Calculated properties

cuprous bromide, ultrathin sheet / PBEsol+D3 / conduction band minimum below the vacuum level 3.15 eV
molybdic oxide, ultrathin sheet / GGA-PBE / conduction band minimum below the vacuum level 6.58 eV
Sn2PtS4Se2, sheet, -0.8% biaxial strain in its plane / r2SCAN meta-GGA / conduction band minimum below the vacuum level 4.82 eV
CdCl2, sheet / WC / conduction band minimum below the vacuum level 3.57 eV